Simulation summary

* gaseous Hf(NMe2)2(OiPr), name: bis(dimethylamido)(isopropoxo)hafnium: ωB97X-D3(BJ) Hf-N distance (center to ligand) 2.041 Å, Hf-O distance 1.931 Å, N-Hf-N angle 123 degrees, smallest N-Hf-O angle 117 degrees, largest N-Hf-O angle 120 degrees
* intermediate in the aqueous cleavage of the Hf-N bond of Hf(OH)3-NHHf(OH)3 (a cluster model of the oxidised surface of a nitride of Hf) by F⁻, 3 further explicit waters, etchant at 1 mol/L, a path on which the metal first binds the new group; at this point: with the bond whole and a new group other than water on the metal: B3LYP-D4/C-PCM Hf-N distance (bond to the leaving group) 2.288 Å, Hf-F distance (new bond) 2.036 Å, angle between the new bond and the bond to the leaving group 87 degrees
* gaseous Hf(NEt2)2⁻, doublet, anion of: bis(diethylamido)hafnium: ωB97X-D3(BJ) (remark: more diffuse functions might bind the anion more) Hf-N distance (center to ligand) 2.119 Å, N-Hf-N angle 128 degrees
* reactant complex of the gas-phase reaction Hf(N(CH3)2)4 + cyclo[NHSiH2NHSiH2] → Hf(cyclo[NSiH2NHSiH2])(N(CH3)2)3 + HN(CH3)2, singlet; second reactant: a molecular model of a silazane ring of two Si; surface modeled: silicon nitride: ωB97X-D3(BJ) Hf-N distance (bond that the reaction breaks) 2.30 Å, Hf-N Mayer bond order (bond that the reaction breaks) 0.45, H-N distance (bond that the reaction breaks) 1.01 Å, H-N Mayer bond order (bond that the reaction breaks) 0.90, Hf-N distance (bond that the reaction forms) 2.42 Å, Hf-N Mayer bond order (bond that the reaction forms) 0.35
* transition state in the aqueous cleavage of the Hf-N bond of Hf(NH2)3-NHHf(NH2)3 (a cluster model of a nitrogen-rich nitride of Hf) by acid hydrolysis with H3O⁺, 3 further explicit waters, etchant at 1 mol/L, hydrolysis; at this point: Hf-N breaks: B3LYP-D4/C-PCM Hf-N distance (bond to the leaving group) 3.354 Å, magnitude of the imaginary frequency 94 cm-1
* the reactant complex of the gas-phase reaction Hf(N(CH3)2)3Cp + Si(OH)(NH2)3 → Hf(OSi(NH2)3)(N(CH3)2)2Cp + HN(CH3)2, singlet; second reactant: a molecular model of a silanol on nitride; surface modeled: silicon nitride: ωB97X-D3(BJ) Hf-N distance (bond that the reaction breaks) 2.11 Å, Hf-N Mayer bond order (bond that the reaction breaks) 0.81, H-O distance (bond that the reaction breaks) 0.99 Å, H-O Mayer bond order (bond that the reaction breaks) 0.81, Hf-O distance (bond that the reaction forms) 3.84 Å, Hf-O Mayer bond order (bond that the reaction forms) 0.06